Simulation summary

Formula; Symmetry; System; Theory; Remark; Result
β-Si3N4; -; vacancy on the nitrogen sublattice paired with an aluminum-for-silicon substitution, charge +1, spin 1/2, on the N site with 3 Si at a mean 1.73 Å, about Cs symmetry, nucleus: N with 2 Si at 1.72 Å and 1 Al at 1.77 Å, 3.21 Å from the atom with the most spin; DD-PBE0 on HSE06 geometries; this charge is never the stable one; "isotropic part of the nitrogen-14 hyperfine tensor 4.97 MHz; axial part b of the ¹⁴N hyperfine interaction (A∥ = a_iso + 2b) 0.98 MHz; CQ(¹⁴N) -1.61 MHz; spin density integrated over the atom's Voronoi cell 0.019 electrons"
wurtzite GaN; P63mc; O on N's site next to a vacancy of Ga, charge +1, spin 3/2, about Cs symmetry, nucleus: N with 3 Ga at 1.93 to 1.94 Å, with the most spin, mean of 3 alike; r2SCAN on HSE06 geometries; "a state with opposed spins is lower; the ground state is unsure; in a test radical the isotropic part was over 25% off the all-electron value"; "isotropic part of the nitrogen-14 hyperfine tensor 19.9 MHz; axial part b of the ¹⁴N hyperfine interaction (A∥ = a_iso + 2b) 12.8 MHz"